First-principles data

formula; space group; system; theory; remark; result; experiment
2H-SnS2; P-3m1; sheet, 4 layers; PBE+D3(BJ); -; "average nearest-neighbor distance 2.584 angstrom; distance between the outermost atomic planes 20.47 angstrom; mean interlayer spacing ⟨d⟩ 5.834 angstrom"; -
monoclinic InGa₅P₃Sb₃; Pm; -; HSE06@PBE; -; theoretical bandgap energy 0.84 eV; -
In6PAs5; P3m1; neutral H interstitial, 36-atom cell, from the pure elements; r²SCAN+D4; doubtful: it includes the strain energy of another functional's geometry; ΔEf 1.61 eV; -
double perovskite Cs2AgSbCl6; Fm-3m; -; r2SCAN; doubtful: it includes the strain energy of another functional's geometry; E_f -1.51 eV/atom; -
A15 Nb₃Si; -; -; PBEsol; doubtful: the average over energy may be far from the value at the Fermi level itself, and can even change the other way; electronic DOS in a window of about ±0.4 eV centered on the Fermi energy 1.012 states/eV per atom; -
TaNbC2; R-3m; (11-20) surface, 6.3 Å film; PBEsol; -; electronic DOS in a window of about ±0.2 eV centered on the Fermi energy 0.442 states/eV per atom; -
orthorhombic Zr₃TiN₂; Amm2; -; PET-MAD-S 1.6 (machine-learned potential); without LO-TO splitting; highest Γ-point phonon frequency 543 1/cm; -
wurtzite GaSb; P63mc; (11-20) surface, 10.8 Å film; PBEsol+D3; doubtful: it includes the strain energy of another functional's geometry; γ_surf 0.66 J/m²; -
cubic ScTi₃N₄; Pm-3m; Al substitutional on Ti, site fraction 1/12; PBE; -; electronic DOS in a window of about ±0.4 eV centered on the Fermi energy 0.376 states/eV per atom; -
monoclinic Li₂VMoO₄; C2/m; (010) face, film thickness 5.5 Å; LDA; -; electronic DOS in a window of about ±0.2 eV centered on the Fermi energy 0.288 states/eV per atom; -
2H-MoTe₂; -; two-dimensional crystal, 1L; MACE-MPA-0 (machine-learned potential); doubtful: it includes the strain energy of another functional's geometry; E_f -0.31 eV/atom; -
hexagonal CdTe; P6₃mc; (10-10) face, film thickness 15.7 Å; LDA; -; "average nearest-neighbor distance 2.750 angstrom; distance between the top and bottom atomic planes of the slab 13.60 angstrom; closest atom–atom distance 2.677 angstrom"; -
hexagonal CoZn; P6₃/mmc; (10-10) face, film thickness 6.8 Å; PET-OMat-S (machine-learned potential); -; γ_surf 1.11 J/m²; -
CoNiGeSi; Pmn21; -; PET-OMat-S (machine-learned potential); -; E_f -0.37 eV/atom; -
monoclinic HfTi₂GeO₈; P2/m; neutral O vacancy defect (next to 1 Hf and 2 Ti), cell size N_atoms = 24; RPBE; -; "net μ_spin per cell 0.000 μB; largest atomic spin magnetic moment 0.386 μB"; -
orthorhombic HfZr₃O₈; Immm; neutral O vacancy defect (site 1 of 3), cell size N_atoms = 24; PBE; -; "avg. 1NN radial relaxation around the defect (+ outward, − inward) -0.005 angstrom; largest displacement of a host atom 0.059 angstrom"; -
PdPtGeSi; Pm; -; PET-MAD-S 1.6 (machine-learned potential); -; atomic volume 15.6 Å^3/atom; -
fcc Ir; Fm-3m; (110) face, film thickness 5.5 Å; PBE; -; vacuum work function 5.04 eV; work function 5.42 eV (fcc, single crystal, (110) face, field emission retarding potential)
tetragonal CdTeMoO₆; P-42₁m; two-dimensional crystal, 2-layer stack; PBE+D3(BJ); -; cleaving energy 0.53 J/m²; -
3C-SiC; F-43m; (110) face, 15.4 Å thick hydrogen-passivated film; GLLB-SC; -; theoretical smallest valence-to-conduction band gap at the same k-point 2.988 eV; bulk SiC (3C, F-43m): smallest direct gap 6.0 eV (298 K)
trigonal Al₈Te₂Se₃S₃; P3m1; -; PET-OMat-S+D3(BJ) (machine-learned potential); -; atomic volume 24.6 Å^3/atom; -
Cd5S4Se; R3m; (11-20) surface, 8.5 Å film; PBE; -; γ_surf 0.31 J/m²; -
tetragonal SrAu₂As₂; P4/nmm; (100) face, film thickness 6.8 Å; PET-OMAD-S (machine-learned potential); -; γ_surf 0.53 J/m²; -
cubic Cd₄SeS₃; P-43m; -; AM05; doubtful: it includes the strain energy of another functional's geometry; enthalpy of mixing ΔH_mix from the F-43m end members CdS and CdSe 4.727 meV atom⁻¹; -
rhombohedral Lu₂FeAl₃; R-3m; neutral Lu vacancy defect, 24-atom supercell, elemental reference states; MACE-MPA-0 (machine-learned potential); -; ΔEf 2.17 eV; -
IrO₂; -; neutral Ir vacancy defect in a sheet, 36-atom host supercell, O-rich regime; r2SCAN; -; ΔEf -0.97 eV; -
Zr2V3Zn; R-3m; -; PET-OMat-S (machine-learned potential); -; bulk modulus B0 116 GPa; -
trigonal NbMoSSe₃; P3m1; -; revTPSS; doubtful; electronic DOS in a window of about ±0.4 eV centered on the Fermi energy 0.402 states/eV per atom; -
orthorhombic PtSi; Pnma; (100) surface, 8.4 Å film; r2SCAN; -; vacuum work function 5.01 eV; PtSi (Pnma): work function 4.97 eV
cubic Rb₄GeS₄; P-43m; neutral S vacancy defect, cell size N_atoms = 36; PBEsol; -; "theoretical largest Eg near the Fermi energy 1.435 eV; theoretical E_LUMO − E_HOMO 1.435 eV"; -
monoclinic WMoTe₄; Cm; two-dimensional crystal, 3-layer stack; PBE+D3(BJ); -; cleaving energy 0.61 J/m²; -
monoclinic Sn₂SiS₄; P2₁/c; Au substitutional on Sn (3-fold site), site fraction 1/8; PBE0@PBE; -; "theoretical E_LUMO − E_HOMO 1.373 eV; net μ_spin per cell 0.996 μB; largest atomic spin magnetic moment 0.255 μB"; -